First-principles data

| Formula | Case | Method | Remark | Result |
|---|---|---|---|---|
| distorted, bare (100) slab of cubic TaN | N atom (bonded to 2 C and Zr, and to Ta of the surface; N-C 1.47 Å, N-Zr 2.40 Å, N-surface Ta 2.31 Å; one of 2 alike) of intact adsorbed ZrCp(NMe2)3, coverage 0.65 per nm² | RPBE ΔSCF on r2SCAN+rVV10 geometries | its lab check passed, but had no case like this; the thin slab distorts; the surface is metastable, as it has a lower form; the slab is probably too thin, so it may be 0.4 eV off | binding energy of the N 1s photoemission line (zero at the Fermi level, calibrated using one measured line) 399.05 eV; N 1s BE shift from the substrate signal 0.60 eV |
| β-Si3N4 (0001) surface holding 6.0 F atoms and 6.0 NH species per nm² | surface N atom (bonded to H and Si, and to O of the adsorbate; 1.2 Å below the adsorbate-free surface's top heavy atom) beside adsorbed atomic O, coverage 0.67 per nm² | HSE06 ΔSCF on r2SCAN+rVV10 geometries | its lab check passed, but had no case like this; a bond of the surface opens | binding energy E_b of the nitrogen 1s level with respect to the vacuum level of the surface without adsorbates (calibrated to one measured line) 405.07 eV; N 1s BE shift from the substrate signal 2.28 eV |
| bare TiN(100) | surface N atom (bonded to 5 Ti, and to Zn of the adsorbate; level with the adsorbate-free surface's top heavy atom) beside intact adsorbed ZnMe2, coverage 0.86 per nm² | r2SCAN ΔSCF on r2SCAN+rVV10 geometries | its lab check passed, but had no case like this | binding energy of the N 1s photoemission line (zero at the Fermi level, calibrated using one measured line) 397.08 eV; N 1s BE shift from the substrate signal -0.14 eV; N 1s initial-state shift vs. the substrate line -0.09 eV; screening component of the substrate-referenced nitrogen 1s binding-energy shift -0.05 eV |
| HfO2(-111) (monoclinic, fluorinated, F coverage 18.3 nm⁻²) | N atom (bonded to 2 H and N, and to Hf of the surface; donating an H bond to F; one of 2 alike) of intact adsorbed N2H4, coverage 0.76 per nm² | PBEsol ΔSCF on r2SCAN+rVV10 geometries | its lab check passed, but had no case like this; the surface is metastable, as it has a lower form; a bond of the surface opens | binding energy E_b of the nitrogen 1s level with respect to the vacuum level of the surface without adsorbates (calibrated to one measured line) 407.74 eV |
| clean Cu(111) surface | N atom (bonded to 2 C and Si) of intact adsorbed (di-sec-butylamino)silane, coverage 1.14 per nm² | RPBE ΔSCF on r2SCAN+rVV10 geometries | its lab check passed, but had no case like this | binding energy of the N 1s photoemission line (zero at the Fermi level, calibrated using one measured line) 398.15 eV |
| AlN(10-10) slab with each top Al terminated by a single NH2 and each top N by a single H | surface N atom (bonded to 2 H and Al, and to Hf of the adsorbate; donating 2 H bonds to N; 0.1 Å above the adsorbate-free surface's top heavy atom) beside intact adsorbed Hf(NMe2)4, coverage 1.08 per nm² | r2SCAN ΔSCF on r2SCAN+rVV10 geometries | its lab check passed, but had no case like this | binding energy E_b of the nitrogen 1s level with respect to the vacuum level of the surface without adsorbates (calibrated to one measured line) 401.96 eV; N 1s BE shift from the substrate signal 1.09 eV; N 1s initial-state shift vs. the substrate line 0.40 eV; screening component of the substrate-referenced nitrogen 1s binding-energy shift 0.69 eV |
| dehydrated amorphous SiO2 with strained, exposed Si sites and 1.4 free OH/nm² | N atom (bonded to H, C and Si, and to Si of the surface) of intact adsorbed SiH2(NHtBu)2, coverage 0.69 per nm² | PBEsol ΔSCF on r2SCAN+rVV10 geometries | its lab check passed, but had no case like this; one small patch, and a learned potential made the glass; the surface is metastable, as it has a lower form | binding energy E_b of the nitrogen 1s level with respect to the vacuum level of the surface without adsorbates (calibrated to one measured line) 405.98 eV |
| GaN(10-10) (clean surface) | surface N atom (bonded to 3 Ga, and to O of the adsorbate; 0.1 Å below the adsorbate-free surface's top heavy atom) beside intact adsorbed O2, coverage 1.01 per nm² | r2SCAN ΔSCF on r2SCAN+rVV10 geometries | its lab check passed, but had no case like this | binding energy E_b of the nitrogen 1s level with respect to the vacuum level of the surface without adsorbates (calibrated to one measured line) 403.20 eV; N 1s BE shift from the substrate signal 1.41 eV; N 1s initial-state shift vs. the substrate line 0.87 eV; screening component of the substrate-referenced nitrogen 1s binding-energy shift 0.54 eV |
| hydroxylated w-ZnO(0001) with a bridging OH coverage of 5.6 nm⁻² | N atom (in C8H24N4Ta; bonded to 2 C and Ta; N-C 1.45 Å, N-Ta 2.03 Å) of the adsorbed product of the step O-H* + Ta(NMe2)5 → O-Ta(NMe2)4* + HNMe2, coverage 0.92 per nm² | r2SCAN ΔSCF on r2SCAN+rVV10 geometries | its lab check passed, but had no case like this; the slab has an unscreened polarization field; the slab's own field lowers the top's lines by roughly 0.2 eV against the substrate's; the product may have lower forms | binding energy E_b of the nitrogen 1s level with respect to the vacuum level of the surface without adsorbates (calibrated to one measured line) 400.69 eV |
| hydroxylated (-111) face of monoclinic-phase ZrO2 bearing 4.5 bridging OH groups per square nanometer | N atom (bonded to H, C and N; donating an H bond to O) of intact adsorbed 1,2,4-triazole, coverage 0.75 per nm² | HSE06 ΔSCF on r2SCAN+rVV10 geometries | its lab check passed, but had no case like this | binding energy E_b of the nitrogen 1s level with respect to the vacuum level of the surface without adsorbates (calibrated to one measured line) 406.29 eV |
| bare W(110) | N atom (bonded to C and N, and to 2 W of the surface) of intact adsorbed benzotriazole, coverage 0.88 per nm² | PBEsol ΔSCF on r2SCAN+rVV10 geometries | its lab check passed, but had no case like this | binding energy of the N 1s photoemission line (zero at the Fermi level, calibrated using one measured line) 399.79 eV |
| amorphous InGaZnO4 surface at a coverage of 6.9 OH per nm² | N atom (in C7H11NZr; bonded to 2 C and Zr, and to Ga of the surface) of the adsorbed product of the step O-H* + O-Zr(C5H5)(NMe2)2* → (O)2Zr(C5H5)(NMe2)* + HNMe2 (earlier: ZrCp(NMe2)3 binds at O-H and loses NMe2 as HNMe2), coverage 0.86 per nm² | r2SCAN ΔSCF on r2SCAN+rVV10 geometries | its lab check passed, but had no case like this; one small patch, and a learned potential made the glass; the surface is metastable, as it has a lower form; the product may have lower forms | binding energy E_b of the nitrogen 1s level with respect to the vacuum level of the surface without adsorbates (calibrated to one measured line) 403.97 eV |
| F–Si(100)(2×1) with one Si–F bond per dimer atom | N atom (bonded to 2 C and Sn; one of 3 alike) of intact adsorbed Sn(NMe2)4, coverage 0.85 per nm² | HSE06 ΔSCF on r2SCAN+rVV10 geometries | its lab check passed, but had no case like this; at best metastable, as a reacted form is lower | binding energy E_b of the nitrogen 1s level with respect to the vacuum level of the surface without adsorbates (calibrated to one measured line) 404.51 eV |
| bare (100)-oriented germanium surface with asymmetric dimers in a primitive (2×2) pattern | N atom (in H3N2; bonded to H and N, and to Ge of the surface) of the adsorbed product of the step N2H4 → NHNH2* + H* (N2H4 dissociates at a bond to H), coverage 0.78 per nm² | r2SCAN ΔSCF on r2SCAN+rVV10 geometries | the product may have lower forms | binding energy E_b of the nitrogen 1s level with respect to the vacuum level of the surface without adsorbates (calibrated to one measured line) 404.09 eV |